DFT results

Calculations on HfTa$_3$Si$_2$ (010) in Cmmm with r²SCAN yield a surface energy σ of 2.96 J/m^2.

With GGA-PBEsol, we obtain for Mo$_2$Tc$_2$C$_3$ in P6$_3$/mmc a crystal density of 9.50 g/cm^3, an energy relative to competing phases of 20 meV/atom and a total DOS at the Fermi energy of 0.33 per eV per atom.

With r2SCAN+rVV10, we obtain for LaAl$_3$Te$_6$ in P4/ncc a crystal density of 4.92 g/cm^3, an energy relative to competing phases of 12 meV/atom and an E$_{coh}$ of 3.90 eV atom⁻¹.

With HSEsol, we obtain for BeB$_4$ON$_4$ in R3m a calculated band gap E$_g$ of 6.76 eV.

With r2SCAN+rVV10, we obtain for LiDyO$_2$ in R$\bar{3}$m a formation energy of -3.14 eV atom⁻¹.

Calculations on TiV$_2$MoO$_{10}$ in Pc with r2SCAN+rVV10 yield a crystal density of 3.20 g/cm^3, an energy relative to competing phases of 21 meV/atom and an E$_{coh}$ of 6.08 eV atom⁻¹.

Calculations on Ti4Al3Bi in P4/nmm with r2SCAN+rVV10 yield a formation energy of -0.29 eV atom⁻¹.

Calculations on Fe4CoGa2 in R-3m with r²SCAN yield an average energy of a set of vacancies of 0.70 eV.

Calculations on Cd$_3$Ga$_2$Te$_2$O$_{12}$ in I4$_1$/acd with r²SCAN yield a V/N of 12.7 A^3/atom.

Calculations on Rb$_2$GeCl$_4$ in P2$_1$2$_1$2 with HSE06 yield a calculated band gap E$_g$ of 4.18 eV.

Calculations on PdSnTe3 in R-3m with r2SCAN+rVV10 yield a G of 22 GPa and a Young's modulus of 57 GPa.

Calculations on Mg$_5$Bi$_2$Te$_2$ (112) in I$\bar{4}$2d with r2SCAN+rVV10 (remark: may be polar) yield a surface energy σ of 0.65 J/m^2.

Calculations on Zr$_{37}$N$_{38}$ (10$\bar{1}$1) in R$\bar{3}$ with r²SCAN yield a surface energy σ of 2.00 J/m^2.

With r²SCAN, we obtain for hafnium carbodiimide in Pbcn a formation energy of -0.63 eV atom⁻¹.

With r2SCAN+U, we obtain for CaVSi$_2$O$_6$ in C2/c a total magnetic moment per atom of 0.00 μ_B/atom.

With r2SCAN+U+rVV10, we obtain for CuMgTeSe3O10 in P-1 a maximum on-site magnetic moment of 0.74 μ_B, a magnetization of 0.00 T and an energy change from FM to the most stable non-FM ordering of -12 meV per magnetic atom.

Calculations on LiCaGaAsS in R-3m with HSE06 yield a calculated min. direct gap of 1.58 eV and a calculated E$_g$^SOC of 1.56 eV.

Calculations on F on N's site in Ga3AlN4 in Pmn21 with the study of a defect (r2SCAN, against HSE06's band edges) yield a defect formation energy for a midgap Fermi level, minimized over the allowed atomic chemical potentials of 1.96 eV.

Calculations on HfTaMoBi in I4/mmm with GGA-PBEsol yield a total magnetic moment per atom of 0.00 μ_B/atom.

With RPBE, we obtain for WNi$_6$Sn (0001) in P$\bar{3}$m1 (slab: large) a RPBE ΔE$_{ads}$(*H) of -0.34 eV, a RPBE ΔE$_{ads}$(*Cl) of -0.60 eV and a RPBE adsorption energy of H relative to that of Cl of 0.25 eV.

With r2SCAN+rVV10, we obtain for a neutral Mo vacancy (Vac$_{\mathrm{Mo}}$) in vanadyl molybdate in P4/n (Mo-rich limit) a defect formation energy of 7.34 eV.

With HSE06, we obtain for RhTaO$_4$ in I4$_1$md a calculated band gap E$_g$ of 2.74 eV.

With r²SCAN, we obtain for Ni2CuAl in I4/mmm a crystal density of 7.67 g/cm^3, an energy relative to competing phases of 8 meV/atom, an E$_{coh}$ of 4.58 eV atom⁻¹ and a total DOS at the Fermi energy of 0.29 per eV per atom.

Calculations on the (100) surface of FeRuIrGe in P21/m with r²SCAN yield a r2SCAN-calculated fluorine adsorption energy ΔE_F of -0.24 eV.

With r2SCAN+rVV10, we obtain for K$_4$MgCl$_6$ in R$\bar{3}$c a formation energy of -2.30 eV atom⁻¹.

Calculations on BaLaHfTaO$_4$N$_2$ in Cmc2$_1$ with r2SCAN+rVV10 yield a B$_0$ of 143 GPa.

Calculations on La3V2N6 in I4/mmm with r²SCAN yield a total magnetic moment per atom of 0.00 μ_B/atom.

Calculations on NaPt8 in P-3m1 with a learned potential, on a structure that the potential relaxed and DFT didn't yield a mean atomic volume of the structure optimised with a machine-learned potential and not with DFT of 14.96 A^3/atom, an energy of formation ΔE$_f$ from a machine-learned interatomic potential at the geometry optimized with that potential rather than DFT of -0.027 eV atom⁻¹ and a ML-potential decomposition energy (negative if stable, structure relaxed by the potential and not by DFT) of 56 meV/atom.

Calculations on Hf3V2Si3 in P63/mcm with r²SCAN yield a crystal density of 9.33 g/cm^3, an energy relative to competing phases of 7 meV/atom, an E$_{coh}$ of 6.10 eV atom⁻¹ and a total DOS at the Fermi energy of 0.37 per eV per atom.

Calculations on diberyllium carbide (111) in Fm$\bar{3}$m with r²SCAN yield a surface energy σ of 1.52 J/m^2.

Calculations on WFeSi in F-43m with r²SCAN yield a B$_0$ of 251 GPa.

With r²SCAN, we obtain for Zr$_3$NbMoMnGe$_3$ in Pmn2$_1$ a formation energy of -0.67 eV atom⁻¹.